* Cu2InAlSe4 (I-4), silicon-for-aluminum substitution: HSE06 ε(+/0) − Ev 1.45 eV, Ec − ε(+/0) 0.01 eV
* C-type yttrium sesquioxide, silicon-for-yttrium substitution: PBE0 (remark: some electrons of Si_Y(-2) may be the host's own) ε(−/2−) − Ev 5.86 eV
* cerium(IV) orthosilicate (I41/amd), aluminum-for-silicon substitution: r2SCAN with HSE06 band edges ε(0/−) − Ev 0.44 eV, Ec − ε(0/−) 2.74 eV
* LiAlTe2 (I-42d), Al on Te's site: r2SCAN+rVV10 with HSE06 band edges (remark: further charges may be stable) ε(3+/+) − Ev 0.43 eV, Ec − ε(3+/+) 2.65 eV, ε(+/0) − Ev 1.36 eV, Ec − ε(+/0) 1.72 eV, ε(0/−) − Ev 2.01 eV, Ec − ε(0/−) 1.07 eV